Calculated properties

According to r2SCAN, ZrIrBi in F-43m (at 600 K) has a lattice thermal conductivity of 6.0 W/(m·K), a lattice thermal conductivity κ$_{pure}$ of isotopically pure material of 6.0 W/(m·K), a κ$_{L}$ at 100 nm grain size of 3.8 W/(m·K), a lattice thermal diffusivity of 3.2 mm²/s, a volumetric heat capacity at constant volume of 1.84 MJ/(m³ K) and a heat-capacity-weighted anharmonic linewidth-to-frequency ratio in percent of 1.1.
At the r2SCAN level, BaGeO3 in P212121 (at 300 K) shows a phononic part of the thermal conductivity for heat flow along the crystallographic a axis of 2.0 W/(m·K), a lattice thermal conductivity along the b axis of 1.4 W/(m·K) and a phonon thermal conductivity parallel to c of 1.1 W/(m·K).
According to r2SCAN, sternbergite (AgFe$_{2}$S$_{3}$) (at 300 K) has a phononic part of the thermal conductivity for heat flow along the crystallographic a axis of 1.8 W/(m·K), a lattice thermal conductivity along the b axis of 1.4 W/(m·K) and a phonon thermal conductivity parallel to c of 0.63 W/(m·K).
According to r²SCAN+rVV10, triclinic InPSSe$_{3}$ in P1 (at 600 K) has a phononic part of the thermal conductivity for heat flow along the crystallographic a axis of 1.0 W/(m·K), a lattice thermal conductivity along the b axis of 0.99 W/(m·K) and a phonon thermal conductivity parallel to c of 1.1 W/(m·K).